Calculated properties

With r²SCAN+rVV10, we obtain for a bilayer of SnSSe (S-Sn-Se from the bottom) on SnSSe (Se-Sn-S from the bottom) with its upper layer shifted 1/6 of the cell's long diagonal from AcB BcA stacking (sites lettered from the bottom, anions in capitals, AcB CaB is at 1/3) (remark: not checked against measurements) an energy relative to AcB CaB stacking of 54.87 meV per unit cell, a d<sub>int</sub> (distance between the layers' facing atomic planes) of 3.479 angstrom and a potential step ΔV (upper minus lower vacuum) of -2.5 mV.